| Compound | System | Theory | Remark | Result |
|---|---|---|---|---|
| HfSiO$_4$/Si(001) stack | O atom (bonded to 2 Si at 1.60 to 1.68 Å with an angle of 137°; 1.6 Å from the defect's centre; 0.2 Å into the Si from the interface) at a Si dangling bond (backed by two Si and one O) (charge +1; 1.1 Å into the Si from the interface) in a stack | r²SCAN ΔSCF on HSE06 geometries | atoms' shifts narrowly missed their lab check; one small model of the interface | core-level O 1s binding-energy shift (relative to the same atom without the defect) 0.35 eV |
| In-Ga-Zn oxide (amorphous, 1:2:1 metal atomic ratio) | O atom (of a hydroxyl; neighbours Ga at 2.09 Å (which has 5 O), In at 2.13 Å (6 O), In at 2.48 Å (5 O); H at 0.964 Å; 0.96 Å from the defect) at interstitial H (charge -1; as a hydroxyl; nearest metals Ga at 2.3 Å, Ga at 2.4 Å, In at 2.5 Å, Ga at 2.6 Å and In at 2.9 Å) | r²SCAN ΔSCF | a learned potential made the glass; metals trap two of the electrons, and in HSE06 such forms are almost never as stable as charge +1; includes a lasting rearrangement of the glass; without the cell's charged background, about 0.2 eV higher per unit of positive charge | core-level O 1s binding-energy shift (relative to its element's mean in the defect-free film) 0.85 eV |
| In-Ga-O in the amorphous phase (In:Ga at. ratio 1:2) | O atom (neighbours Ga at 1.89 Å (which has 6 O), In at 2.06 Å (5 O), In at 2.11 Å (5 O)), no defects, quench #3 | r²SCAN ΔSCF | not checked against measurements; a learned potential made the glass | core-level O 1s binding-energy shift (relative to its element's mean in the defect-free film) -0.45 eV |
| HfO$_2$ (monoclinic, (001) orientation) on SiO$_2$ (amorphous) | O atom (bonded to 4 Hf at 2.11 to 2.32 Å; 2.5 Å from the defect's centre; 2.5 Å into the monoclinic HfO2 from the interface) at an O vacancy (charge 0; 3.5 Å into the monoclinic HfO2 from the interface) in a stack | r²SCAN ΔSCF on HSE06 geometries | atoms' shifts narrowly missed their lab check; one small model of the interface | core-level O 1s binding-energy shift (relative to the mean line inside the monoclinic HfO2 without the defect) 0.62 eV |
| o-Hf$_{0.5}$Zr$_{0.5}$O$_2$(100) on a-SiO$_2$ | O atom (bonded to 2 Hf at 2.14 to 2.30 Å and 2 Zr at 2.21 to 2.33 Å; 4.6 Å from the defect's centre; 2.3 Å into the orthorhombic Hf0.5Zr0.5O2 from the interface) at an O vacancy (charge 0; 1.9 Å into the amorphous SiO2 from the interface) in a stack | r²SCAN ΔSCF on HSE06 geometries | atoms' shifts narrowly missed their lab check; one small model of the interface; the alloy is an ordered stand-in | core-level O 1s binding-energy shift (relative to the mean line inside the orthorhombic Hf0.5Zr0.5O2 without the defect) 0.08 eV |
| amorphous In-Ga-Zn oxide (In:Ga:Zn = 1:4:1) | O atom (neighbours Ga at 1.91 Å (which has 5 O), Ga at 2.02 Å (4 O), In at 2.32 Å (6 O), In at 2.35 Å (6 O); 1.75 Å from the defect) at an O vacancy (charge +2; the missing O was bonded to 3 Ga; nearest metals Ga at 1.6 Å, Ga at 2.3 Å, Ga at 3.0 Å, Ga at 3.2 Å and Ga at 3.3 Å) | HSE06 ΔSCF on r²SCAN geometries | not checked against measurements; a learned potential made the glass; includes a lasting rearrangement of the glass; without the cell's charged background, about 0.2 eV higher per unit of positive charge | core-level O 1s binding-energy shift (relative to its element's mean in the defect-free film) 0.06 eV |
| low-density non-crystalline InGaZnO$_4$ (mass density 5.24 g/cm³) | O atom (of those within 4 Å) whose 1s level changes most at an O vacancy holding one H (charge -1; with two electrons trapped on metals) | r²SCAN ΔSCF | not checked against measurements; a learned potential made the glass; without the cell's charged background, about 0.2 eV higher per unit of positive charge; some sites may ionize in a larger cell; some sites include a lasting rearrangement of the glass; most sites are probably less stable than at charge +1 | core-level O 1s binding-energy shift (relative to its element's mean in the defect-free film, mean over 30 sites) -0.22 eV; core-level O 1s binding-energy shift (relative to its element's mean in the defect-free film, lowest of 30 sites) -1.00 eV; core-level O 1s binding-energy shift (relative to its element's mean in the defect-free film, highest of 30 sites) 0.81 eV; core-level O 1s binding-energy shift (relative to its element's mean in the defect-free film, mean over the 3 sites where it's bonded to 1 Ga and 2 Zn) 0.13 eV; core-level O 1s binding-energy shift (relative to its element's mean in the defect-free film, mean over the 4 sites where it's bonded to 2 In and 1 Ga) -0.13 eV |
| am-Ga$_2$O$_3$ | O atom (neighbours Ga at 1.79 Å (which has 4 O), Ga at 1.88 Å (5 O), Ga at 1.99 Å (5 O); 1.44 Å from the defect) at an O vacancy (charge +2; the missing O was bonded to 3 Ga; nearest metals Ga at 1.6 Å, Ga at 2.1 Å, Ga at 2.2 Å, Ga at 3.1 Å and Ga at 3.3 Å) | LAK ΔSCF on r²SCAN geometries | not checked against measurements; a learned potential made the glass; includes a lasting rearrangement of the glass; without the cell's charged background, about 0.2 eV higher per unit of positive charge | core-level O 1s binding-energy shift (relative to its element's mean in the defect-free film) 0.28 eV |
| In-Ga-O in the amorphous phase (In:Ga at. ratio 2:1) | O atom (of a hydroxyl; neighbours In at 2.15 Å (which has 6 O), In at 2.16 Å (6 O); H at 0.969 Å; 0.97 Å from the defect) at interstitial H (charge +1; as a hydroxyl; nearest metals In at 2.5 Å, In at 2.6 Å, In at 2.8 Å, Ga at 2.9 Å and In at 3.0 Å) | HSE06 ΔSCF on r²SCAN geometries | a learned potential made the glass; includes a lasting rearrangement of the glass; without the cell's charged background, about 0.2 eV higher per unit of positive charge | core-level O 1s binding-energy shift (relative to its element's mean in the defect-free film) 1.54 eV |
| amorphous Al2O3 on amorphous InGaZn4O7 | O atom (bonded to 1 H at 0.97 Å, 3 Zn at 2.07 to 2.27 Å and 1 In at 2.39 Å; bonded to the added H; 7.0 Å into the amorphous InGaZn4O7 from the interface) at N on O's site with added H (charge +5; spin moment 1 μB; 6.7 Å into the amorphous InGaZn4O7 from the interface) in a stack | r²SCAN ΔSCF on HSE06 geometries | atoms' shifts narrowly missed their lab check; one small model of the interface; the mean of any spin-split line; includes a wider rearrangement of the stack; an unsure alignment; atoms move off their sites | core-level O 1s binding-energy shift (relative to the same atom without the defect) 2.74 eV |
| Ga-Zn-O in the amorphous phase (Ga:Zn at. ratio 1:1) | O atom (of a hydroxyl; neighbours Ga at 1.95 Å (which has 5 O), Zn at 2.07 Å (5 O); H at 0.976 Å; 0.98 Å from the defect) at an O vacancy holding two H (charge +2; as one H on metal and a hydroxyl; the missing O was bonded to 2 Ga and 1 Zn; nearest metals Ga at 1.5 Å, Zn at 2.4 Å, Ga at 2.5 Å, Zn at 3.1 Å and Zn at 3.3 Å) | r²SCAN ΔSCF | a learned potential made the glass; without the cell's charged background, about 0.2 eV higher per unit of positive charge | core-level O 1s binding-energy shift (relative to its element's mean in the defect-free film) 1.24 eV |
| bare r-TiO$_2$(110) (rutile phase) | O atom (in CHO2; bonded to C, and to Ti of the surface; one of 2 alike) of reacted HCOOH (split into CHO2 (on Ti) and H (on O)), coverage = 0.87/nm2 | r²SCAN ΔSCF on r²SCAN+rVV10 geometries | not checked against measurements; other products may be lower | core-level O 1s binding-energy shift (relative to O bonded to C in gaseous HCOOH) -0.79 eV; initial-state part of the O 1s shift (relative to O bonded to C in gaseous HCOOH) 1.66 eV; final-state (screening) part of the O 1s shift (relative to O bonded to C in gaseous HCOOH) -2.45 eV |